Calculated properties

* gas-phase dissociative electron attachment e⁻ + MnCp(CO)(NCMe) → MnCp(CO)⁻ + MeCN, NCMe: acetonitrile: r2SCAN-D4//ωB97X-D3(BJ) (remark: not checked against measurements; a ground state's spin is unsure) thermochemical threshold energy at 0 K 0.16 eV
* gas-phase dissociative electron attachment e⁻ + TiCl3(dmae) → TiCl3⁻ + dmae, dmae: 2-dimethylaminoethoxo: PBE0-D3(BJ)//ωB97X-D3(BJ) (remark: not checked against measurements) thermochemical threshold energy at 0 K 2.14 eV
* gas-phase dissociative ionization e⁻ + SbMe2(NEt2) → SbMe(NEt2)⁺ + CH3 + 2 e⁻: PBE0-D3(BJ)//ωB97X-D3(BJ) (remark: not checked against measurements) thermochemical threshold energy at 0 K 8.60 eV
* gas-phase dissociative ionization e⁻ + Fe(CO)4(PMe3) → Fe(CO)3(PMe3) + CO⁺ + 2 e⁻: r2SCAN-D4//ωB97X-D3(BJ) (remark: not checked against measurements; the double hybrid and the other functionals disagree; a ground state's spin is unsure) thermochemical threshold energy at 0 K 15.98 eV
* the gas-phase dissociative ionization e⁻ + Te(NEt2)(OH) → Te(NEt2)⁺ + OH + 2 e⁻: r2SCAN-D4//ωB97X-D3(BJ) (remark: not checked against measurements; a ground state's spin is unsure) thermochemical threshold energy at 0 K 9.81 eV
* the gas-phase dissociative ionization e⁻ + SeMe(OtBu) → Se(OtBu) + CH3⁺ + 2 e⁻: B2GP-PLYP-D3(BJ)//ωB97X-D3(BJ) (remark: not checked against measurements) thermochemical threshold energy at 0 K 12.19 eV
* gas-phase ion-pair formation e⁻ + SbCl3(NMe3) → SbCl2(NMe3)⁺ + Cl⁻ + e⁻: B2GP-PLYP-D3(BJ)//ωB97X-D3(BJ) (remark: not checked against measurements) thermochemical threshold energy at 0 K 5.89 eV
* the gas-phase ion-pair formation e⁻ + Ti(OMe)4(AsH3) → Ti(OMe)4⁻ + AsH3⁺ + e⁻: ωB97M-V//ωB97X-D3(BJ) (remark: not checked against measurements) thermochemical threshold energy at 0 K 9.33 eV
* gas-phase DEA channel yielding iPr⁻ and YCl₂ from Y(iPr)Cl₂: ωB97M-V//ωB97X-D3(BJ) (remark: not checked against measurements) thermochemical threshold energy at 0 K 2.95 eV
* gas-phase dissociative electron attachment e⁻ + TaCl4(hfac) → TaCl3(hfac)⁻ + Cl, hfac: hexafluoroacetylacetonato: B2GP-PLYP-D3(BJ)//ωB97X-D3(BJ) (remark: not checked against measurements) thermochemical threshold energy at 0 K 0.26 eV
* the gas-phase dissociative ionization e⁻ + Ti(CH2tBu)Cl3 → TiCl3⁺ + CH2tBu + 2 e⁻: B2GP-PLYP-D3(BJ)//ωB97X-D3(BJ) (remark: not checked against measurements) thermochemical threshold energy at 0 K 11.07 eV
* the gas-phase dissociative electron attachment e⁻ + YPhCl2 → YPhCl⁻ (rearranged) + Cl: B2GP-PLYP-D3(BJ)//ωB97X-D3(BJ) (remark: not checked against measurements) thermochemical threshold energy at 0 K 4.13 eV
* the gas-phase ion-pair formation e⁻ + TiF2(NMe2) → TiF2⁻ + NMe2⁺ (rearranged) + e⁻: r2SCAN-D4//ωB97X-D3(BJ) (remark: not checked against measurements) thermochemical threshold energy at 0 K 8.82 eV
* gas-phase dissociative electron attachment e⁻ + SnMe3(OSiH3) → SnMe2(OSiH3) + CH3⁻: CCSD(T)//ωB97X-D3(BJ) (remark: not checked against measurements) thermochemical threshold energy at 0 K 2.94 eV
* the gas-phase dissociative ionization e⁻ + NbCl4(OtBu) → NbCl3(OtBu) + Cl⁺ + 2 e⁻: r2SCAN-D4//ωB97X-D3(BJ) (remark: not checked against measurements) thermochemical threshold energy at 0 K 16.46 eV
* gas-phase dissociative electron attachment e⁻ + Al(NEtMe)2 → Al(NEtMe) + NEtMe⁻: CCSD(T)//ωB97X-D3(BJ) (remark: not checked against measurements) thermochemical threshold energy at 0 K 1.40 eV
* gas-phase dissociative electron attachment e⁻ + SbMe2(NEtMe) → SbMe2 + NEtMe⁻: B2GP-PLYP-D3(BJ)//ωB97X-D3(BJ) (remark: not checked against measurements) thermochemical threshold energy at 0 K 1.66 eV
* gas-phase dissociative ionization e⁻ + Pt(MeCp)HMe2 → Pt(MeCp)HMe + CH3⁺ + 2 e⁻: B2GP-PLYP-D3(BJ)//ωB97X-D3(BJ) (remark: not checked against measurements) thermochemical threshold energy at 0 K 12.18 eV
* gas-phase dissociative electron attachment e⁻ + Ti(CH2Ph)Cl3 → Ti(CH2Ph)Cl2 + Cl⁻: PBE0-D3(BJ)//ωB97X-D3(BJ) (remark: not checked against measurements) thermochemical threshold energy at 0 K 0.30 eV
* the gas-phase ion-pair formation e⁻ + TiH(iPr)3 → Ti(iPr)3⁺ (rearranged) + H⁻ + e⁻: ωB97M-V//ωB97X-D3(BJ) (remark: not checked against measurements) thermochemical threshold energy at 0 K 7.33 eV
* the gas-phase dissociative ionization e⁻ + Rh(iPr-amd)(C2H4) → Rh(C2H4) + iPr-amd⁺ (rearranged) + 2 e⁻, iPr-amd: N,N'-diisopropylacetamidinato: PBE0-D3(BJ)//ωB97X-D3(BJ) (remark: not checked against measurements) thermochemical threshold energy at 0 K 8.69 eV
* electron-impact fragmentation of W(CO)₃(N₂) gas into the anion W(CO)₂(N₂)⁻ and the cation CO⁺: CCSD(T)//ωB97X-D3(BJ) (remark: not checked against measurements) thermochemical threshold energy at 0 K 14.55 eV
* the gas-phase dissociative electron attachment e⁻ + W(CO)5(NMe3) → W(CO)5⁻ + NMe3: B2GP-PLYP-D3(BJ)//ωB97X-D3(BJ) (remark: not checked against measurements) thermochemical threshold energy at 0 K -0.39 eV
* electron-impact fragmentation of Cr(CO)₅(NH₃) gas into the anion Cr(CO)₄(NH₃)⁻ and the cation CO⁺: r2SCAN-D4//ωB97X-D3(BJ) (remark: not checked against measurements) thermochemical threshold energy at 0 K 14.16 eV